{"formula": "reaction RhCp(CO)2* → Rh(cyclo[CCHCHCHCH])(CO)2* + H* on Rh(211) precovered with 1.7 (Cp) per nm²", "case": "lateral cell area: 1.78 nm²", "xc": "harmonic transition-state theory on r2SCAN+rVV10//rev-vdW-DF2", "remark": "the same calculation in rev-vdW-DF2 missed its lab check on clean surfaces' barriers; the layer rearranges into a higher form than its reference, and a lower one may exist; an adsorbate's ring lies on the surface, and has nearly left its metal; the search may have missed a lower arrangement of the layer; the barrier may be too low, as DFT didn't follow the whole path; DFT didn't follow the whole path; the saddle is mainly another motion than the bond's breaking; the slab's lower magnetic state isn't used; may be too fast, as any rise to the separated fragments isn't counted", "log10 k_fwd (s⁻¹) at 200 °C": 7.6, "log10 k_fwd (s⁻¹) at 300 °C": 8.7, "log10 k_fwd (s⁻¹) at 400 °C": 9.4}
{"formula": "Si2H6 on the clean bixbyite Y2O3(111) surface", "case": "coverage 0.52 per nm², reacted: split into SiH3 (on Y) and SiH3 (on O), 1 Si-Si bond opened", "xc": "ωB97M-V//r2SCAN+rVV10", "remark": "not checked against measurements; other products may be lower", "E_ads for reactive adsorption from the gas phase (negative if exothermic) [eV]": -2.50}
{"formula": "oxygen vacancy (V_O) close to the interface of gallium-terminated GaAs(001) with Al2O3", "case": "0.1 Å into the amorphous Al2O3 from interface 1, the upper cation-terminated (001) face of GaAs against Al2O3", "xc": "r2SCAN", "remark": "one site in one model; one charge is only metastable; the glass itself may hold the carrier; includes a wider rearrangement of the stack; a lower structure may be missing; the same calculation in HSE06 missed its lab check", "energy of the +2/+1 transition level relative to the valence-band edge of GaAs [eV]": 1.35, "energy of the +2/0 transition level relative to the valence-band edge of GaAs [eV]": 1.10}
{"formula": "Co(iPr-dad)2 adsorbed on Co/Si-terminated CoSi2(110)", "case": "iPr-dad: 1,4-diisopropyl-1,4-diazabutadiene", "xc": "rev-vdW-DF2", "remark": "this method missed its lab check", "adsorption energy E_ads (negative = bound) [eV]": -1.64, "formation energy referenced to solid Co and gas-phase CH4, NH3 and H2 [eV]": 14.38}
{"formula": "single Zr atom on suspended 1H-MoS2 monolayer with a 21.8° 5-7 tilt grain boundary having Mo-Mo bonds", "xc": "r2SCAN+rVV10", "remark": "this method missed its lab check", "depth of the deepest binding site below the free-atom energy (positive if bound) [eV]": 6.72, "transition-state energy relative to the isolated atom, for passage through the sheet [eV]": -4.66, "formation energy at the most stable site, referenced to bulk Zr [eV]": -0.76, "ETS for penetration vs. bulk Zr [eV]": 1.30, "ΔE_min (ref. adatom on pristine sheet) [eV]": -3.76, "ΔETS for passing through the sheet (ref. adatom on pristine sheet) [eV]": -1.70}
{"formula": "TiB2", "sg": "P6/mmm, hexagonal", "case": "(10-11) cleavage, crystallizing in an AlB2-type lattice", "xc": "r2SCAN", "remark": "this method missed its lab check; leaves out plastic flow and lattice trapping", "Griffith K_Ic for the least tough crack-front direction [MPa m^0.5]": 1.93, "highest mode-I Griffith critical stress intensity KG among all crack-front directions [MPa m^0.5]": 2.02}
{"formula": "AlMe2(OiPr) adsorbed on bare TiN(111), ending in Ti", "case": "coverage 1.08 per nm², reacted: split into AlC5H12O (on Ti) and H (on Ti), 1 C-H bond opened", "xc": "rev-vdW-DF2", "remark": "the same calculation in r2SCAN+rVV10 missed its lab check; counts from the monomer, though the vapour can be largely dimers; other products may be lower", "E_ads for reactive adsorption from the gas phase (negative if exothermic) [eV]": -5.00}
{"formula": "SiO2(101) (α-cristobalite, 4.9 single silanols/nm²)", "case": "band of the O-H stretch of weakly hydrogen-bonded OH bonded to Si (the higher in wavenumber of 2 such; one mode per cell) at the reacting site before the step Mg-O-H* + Hf(NMe2)4 → Mg-O-Hf(NMe2)3* + HNMe2 (earlier: MgCp2 binds at O-H and loses Cp as CpH, then H2O replaces the grafted group's Cp with OH, releasing CpH), A_cell = 1.6 nm²", "xc": "PBEsol", "remark": "not checked against measurements; other bonds also changed, which the equation doesn't show", "integrated IR absorption intensity per cell, polarised along the surface normal [km/mol]": 11}
{"formula": "GaN in the flat-layer P6_3/mmc-type hexagonal structure (planarity imposed), with Zn on 16.7% and Ti on 16.7% of cation sites", "case": "on a wurtzite-phase (0001) template at +2% epitaxial strain, single quasirandom Ga32Zn8Ti8N48 supercell", "xc": "PBEsol", "remark": "not checked against measurements", "energy above the wurtzite film [meV per formula unit]": 292.4}
{"formula": "amorphous In-Zn oxide (In:Zn = 2:1)", "case": "H atom (neighbours In at 1.81 Å (which has 4 O), In at 2.02 Å (3 O); nearest O at 2.45 and 2.69 Å) at an O vacancy with one H 2.7 Å away (charge 0; as H on metal; the missing O was bonded to 3 In; the metals nearest to the vacant site are In at 1.7 Å, Zn at 2.4 Å, In at 2.5 Å, Zn at 2.5 Å and Zn at 3.2 Å)", "xc": "HSE06 on r2SCAN geometries", "remark": "not checked against measurements; a learned potential made the glass; the structure isn't a minimum in HSE06; it may ionize in a larger cell; this form is never the stable one in HSE06", "isotropic part of the ¹H hyperfine tensor [MHz]": 178, "smallest-magnitude eigenvalue of the ¹H hyperfine matrix [MHz]": 177, "¹H HFCC (intermediate-magnitude principal component) [MHz]": 178, "largest-magnitude principal value of the ¹H hyperfine tensor [MHz]": 181}
{"formula": "reaction CH3* → CH2* + H* on Al-terminated γ-TiAl(110) precovered with 10.2 CH3 per nm²", "case": "lateral cell area: 1.37 nm²", "xc": "harmonic transition-state theory on optB88-vdW//rev-vdW-DF2", "remark": "the same calculation in rev-vdW-DF2 missed its lab check on clean surfaces' barriers; the surface itself rearranges; the layer rearranges into a lower form than its reference; the layer has a lower arrangement that the search missed; counts from the reactant's rearranged layer; the top may be too high, as its layer is in a higher form than the reactant's; may include a further rebuilding of the surface", "log10 k_fwd (s⁻¹) at 200 °C": 8.0, "log10 k_fwd (s⁻¹) at 300 °C": 8.9, "log10 k_fwd (s⁻¹) at 400 °C": 9.5, "base-10 logarithm of the per-site reverse rate constant in s⁻¹ at 300 °C and unit coverages": 0.0}
{"formula": "wurtzite AlN", "case": "O_N–Hf_Al pair, charge +1, spin 1/2, about C1 symmetry, nucleus: N with 4 Al at 1.88 to 1.90 Å, 3.61 Å from the atom with the most spin", "xc": "DD-PBE0 on HSE06 geometries", "isotropic part of the nitrogen-14 hyperfine tensor [MHz]": 25.3, "¹⁴N anisotropic hyperfine constant b (A∥ = a + 2b) [MHz]": 2.07, "Voronoi spin population of the atom [electrons]": 0.057}
{"formula": "clean Cu(100)", "case": "Cl atom (in Cl5Si2; bonded to Si, and to Cu of the surface; Cl-Si 2.09 Å, Cl-surface Cu 2.60 Å) of reacted Si2Cl6 (split into Cl5Si2 (on Cu) and Cl (on Cu)), adsorbed at an areal density of 0.99/nm²", "xc": "RPBE ΔSCF on r2SCAN+rVV10 geometries", "remark": "its lab check passed, but had no case like this; other products may be lower", "EB(Cl 2p3/2) (EF = 0, calibrated to one experimental line) [eV]": 199.86}
{"formula": "solid Cd(C6H10NS2)2(py) (C6H10NS2 has SMILES S=C([S-])N1CCCCC1)", "case": "molecular crystal, space group P21/c, 4 formula units per primitive cell", "xc": "rev-vdW-DF2", "D_calc [g/cm^3]": 1.660, "lattice parameter (unique axis) [Å]": 9.751}
{"formula": "SnO2 in non-crystalline form", "case": "reaction Sn-O + CH3OH → Sn-OCH3 + H-O of one molecule with one Sn-O bond, at one 2.09 Å bond selected for low product energy, attacked Sn coordinated by 6 O, leaving O by 3 Sn, Sn–O–Sn angles of 106° and 124° to the breaking bond", "xc": "transition-state theory on r2SCAN+rVV10", "remark": "not checked against measurements; a learned potential made the glass; other bonds change too; the search is unsure in glasses with a metal; a higher saddle may lie on the way; no tunnelling or back reaction", "log10 of the rate in s⁻¹, normalized per bond, at the equilibrium gas loading for 1 bar and 400 °C": -9.7, "log10 of the rate in s⁻¹, normalized per bond, at the equilibrium gas loading for 1 bar and 900 °C": -4.1}
{"formula": "N-incorporated SiO2 on 4H-SiC(11-20)", "case": "N atom (bonded to 1 C at 1.56 Å and 2 Si at 1.77 to 1.80 Å; bonded to the added C; 1.1 Å into the 4H-SiC from the interface) at C on Si's site (charge 0; 2.3 Å into the 4H-SiC from the interface) in a stack", "xc": "HSE06 ΔSCF", "remark": "atoms' shifts narrowly missed their lab check; one small model of the interface", "binding-energy separation between the N 1s core level and the 4H-SiC VBM (calibrated with one measured line) [eV]": 396.51}
{"formula": "bare (010) facet of the β polymorph of Ga2O3", "case": "ordered monolayer of the carboxylic acid C11H5F17O2 (R-COOH → RCOO* + H*, R = 1H,1H,2H,2H-perfluorodecyl, H* on a surface anion), 1-molecule cell, 1.46 molecules/nm²", "xc": "BEEF-vdW on rev-vdW-DF2 geometries", "remark": "this kind of calculation missed its lab check; such changes were mostly too negative", "ΔWF upon coating (vacuum-level offset, band bending not included) [eV]": -0.66}
{"formula": "amorphous In-Ga oxide (In:Ga = 1:5)", "case": "O atom (bonded to 3 Ga; 3.60 Å from the defect) at an O vacancy holding two H (charge +2; as one H on metal and a hydroxyl; the missing O was bonded to 1 In and 2 Ga; nearest metals Ga at 1.8 Å, Ga at 1.9 Å, In at 2.3 Å, Ga at 3.1 Å and Ga at 3.3 Å)", "xc": "r2SCAN", "remark": "not checked against measurements; a learned potential made the glass; without the cell's charged background, about 0.2 eV higher per unit of positive charge; with the core hole its sign may differ", "initial-state oxygen 1s core-electron binding energy minus its mean value in the film without defects [eV]": 0.32, "change in the atom's initial-state O 1s binding energy on introducing the defect [eV]": 0.44}
{"formula": "N diffusion along the coincidence interface of Cu(111) with O-terminated α-quartz SiO2(0001)", "case": "commensurate 4:1 interface supercell, rotated 0°, SiO2 strained 2.8%/2.8%", "xc": "RPBE", "remark": "the same calculation in r2SCAN missed its lab check; an idealized interface", "energy of substitutional N relative to the lowest-energy N configuration there [eV]": 0.00}
{"formula": "pristine InP(110)", "case": "surface In atom (bonded to 3 P, and to N of the adsorbate; 0.4 Å below the adsorbate-free surface's top heavy atom; one of 2 alike) beside intact adsorbed Hf(NMe2)4, adsorbed at an areal density of 0.68/nm²", "xc": "r2SCAN on r2SCAN+rVV10 geometries", "ground-state Bader charge of In [e]": 0.99, "QTAIM charge of In in the presence of the core hole, including the hole's charge [e]": 1.15, "max–min spread in initial-state In 3d5/2 chemical shifts among like atoms [eV]": 0.06}
{"formula": "CoCp(CO)2 adsorbed on fluorinated anatase TiO2(101), with 5.2 terminal F and 5.2 bridging F per nm²", "case": "molecular adsorption, coverage 0.86 nm⁻²", "xc": "r2SCAN+rVV10", "remark": "the gap nearly closes, so it's sensitive to the cell and method", "shortest bond from adsorbate Co to surface F [Å]": 2.24, "largest change in Co–C bond distance upon adsorption [Å]": 0.084, "largest change in d(C–C) from the free to the adsorbed molecule [Å]": 0.037, "largest change in C–O bond distance upon adsorption [Å]": -0.018}
{"formula": "4H-SiC", "case": "Sc_Si–B_Si pair, 4H polytype, charge -1, spin 1/2, on the hexagonal site of Si and the quasi-cubic site of Si, about Cs symmetry, nucleus: C with 1 B at 1.82 Å, 3 Si at 1.92 to 1.93 Å and 1 Sc at 2.81 Å, 2.97 Å from the atom with the most spin", "xc": "DD-PBE0 on HSE06 geometries", "isotropic ¹³C hyperfine coupling constant [MHz]": 23.6, "dipolar ¹³C hyperfine coupling constant T (A∥ = a_iso + 2T) [MHz]": 5.40, "Voronoi spin population of the atom [electrons]": 0.053}
{"formula": "c-In2O3", "case": "Au_In, charge +1, spin 1/2, on the In site with 6 O at a mean 2.18 Å, about Ci symmetry, nucleus: O with 3 In at 2.13 to 2.20 Å and 1 Au at 2.27 Å, 2.27 Å from the atom with the most spin, mean of 2 alike", "xc": "r2SCAN on HSE06 geometries", "remark": "this charge is never the stable one", "¹⁷O nuclear quadrupole coupling e²Qq/h [MHz]": -3.19, "Voronoi spin population of the atom [electrons]": 0.239}
{"formula": "(0001) surface of LaF3", "case": "ligand transfer F* + HfCl4 → Cl* + HfFCl3, which hands Cl to a top La atom (originally bonded to 9 F), A = 1.33 nm² per surface cell", "xc": "r2SCAN+rVV10", "remark": "not checked against measurements", "adsorption energy before reaction (negative if bound) [eV]": -2.06, "reaction energy from the separated reactants to the separated products [eV]": -0.35, "reaction energy to the adsorbed products, referenced to the separated reactants, excluding desorption [eV]": -2.16, "reaction energy of the product desorption step [eV]": 1.81}
{"formula": "P-3m1 hexagonal La2O3 (0001) film, free-standing, 6 cation layers", "case": "hkl in the 3.9 × 3.9 × 6.1 Å setting, 2×2 supercell, unpassivated, 1 Sc-substituted La sites per 53 Å² cell, dopants in the centre of the film", "xc": "r2SCAN+rVV10", "remark": "not checked against measurements", "average bond-vector distortion on doping, cation layer 1 from the surface, two-face average [Å]": 0.04, "average bond-vector distortion on doping, cation layer 2 from the surface, two-face average [Å]": 0.06, "average bond-vector distortion on doping, cation layer 3 from the surface, two-face average [Å]": 0.18}
{"formula": "hydroxylated hexagonal La2O3(0001), with 10.0 OH per nm²", "case": "O atom (in C5H7O2; bonded to C, and to 2 La of the surface) of reacted acetylacetone (enol) (split into C5H7O2 (on La) and H (on O)), coverage 0.83 per nm²", "xc": "r2SCAN ΔSCF on r2SCAN+rVV10 geometries", "remark": "not checked against measurements; one of several forms of this termination; the surface is metastable, as it has a lower form; other products may be lower; a little less sure, as it converged slowly", "O 1s core-electron binding energy (CEBE) shift referenced to O attached to C in an isolated Hacac molecule [eV]": -1.88, "screening contribution to the O 1s CLS vs. O bonded to C in gas-phase acacH [eV]": -1.39}
{"formula": "gaseous Ni(NMe2)", "case": "name: (dimethylamido)nickel", "xc": "G0W0@ωB97X-D3(BJ)//ωB97X-D3(BJ)", "remark": "not checked against measurements", "binding energy of occupied level 19, counted from the highest, with levels of like energy grouped [eV]": 26.6}
{"formula": "Nd-doped orthorhombic Pbcn HfO2 with 6.25% of cation sites doped and charge-compensating O vacancies on 1.56% of O sites", "case": "lattice-matched to the polar phase's (001) plane under -2% biaxial strain, own minimum-energy orientation, cation disorder from a single Hf30Nd2O63 SQS", "xc": "HSE06 on r2SCAN+rVV10 geometries", "remark": "not checked against measurements; 4f levels left out", "calculated energy gap (counting any defect levels) [eV]": 4.87}
{"formula": "GaAl3P4", "sg": "P-43m, cubic", "case": "Ge_Al, chemically ordered alloy", "xc": "HSE06", "remark": "this method missed its lab check", "most positive stable charge state [e]": 1, "lower end of the stable charge-state range [e]": 0.00}
{"formula": "m-WO3(001), initially bare, θ(HCl) = 2.8 nm⁻²", "case": "removal of one surface atom as H2O(g), A = 1.08 nm² per surface cell", "xc": "RPBE//r2SCAN+rVV10", "remark": "not checked against measurements; an upper bound", "ΔE_removal at the most favorable site found, with any ligands drawn from the surface [eV]": 0.38}
{"formula": "Si-Ge bond breaking by OH⁻(aq) in SiGe modeled as a Si(GeH3)(OH)2-GeH3 cluster", "case": "with 4 extra explicit water molecules and 1 M etchant, via an associative route", "xc": "PBE0-D3(BJ)/SMD//B3LYP-D4", "remark": "this method missed its lab check", "ΔGRC relative to isolated reactants (T = 25 °C) [kJ mol⁻¹]": -23.7, "ΔG of TS1 for Si-O bond formation at 25 °C with respect to the separate reactants [kJ mol⁻¹]": 38.5, "relative Gibbs energy of intermediate 1 (adduct, 25 °C, separated reactants = 0) [kJ mol⁻¹]": 7.8, "second-intermediate free energy referenced to the free reactants (bond broken, entering group bonded to the centre, 25 °C) [kJ mol⁻¹]": -36.5, "relative Gibbs energy of the third transition state (hydrogen transfer, 25 °C, separated reactants = 0) [kJ mol⁻¹]": -28.2, "relative Gibbs energy of the post-reaction complex (25 °C, separated reactants as zero) [kJ mol⁻¹]": -95.4}
{"formula": "(0001) surface of β-Si3N4 bearing 6.0 NH2 and 6.0 NH per square nanometer", "case": "band of the C-C stretch of CH3 bonded to C (mixed with the wag of CH2 bonded to C and Si; one mode per cell) at the reacting site after the step N-H* + Si(nPr)(OMe)3 → N-Si(nPr)(OMe)2* + MeOH, A_cell = 1.5 nm²", "xc": "rev-vdW-DF2", "remark": "not checked against measurements; the product may have lower forms", "integrated IR absorption intensity per cell, polarised along the surface normal [km/mol]": 0.1}